Ag diffusion along the Σ11 (113)[1-10] symmetric tilt grain boundary in fcc Ir by RPBE (remark: the same calculation in r2SCAN missed its lab check) => substitutional Ag energy relative to the most stable Ag site there 0.00 eV, E(Ag_Ir + V_Ir pair) − E(most stable Ag state there) 0.95 eV
silver diffusing through bulk rhodium by PBEsol (remark: the same calculation in r2SCAN missed its lab check) => substitutional Ag energy relative to the most stable Ag site there 0.00 eV, E(Ag_Rh + V_Rh pair) − E(most stable Ag state there) 1.85 eV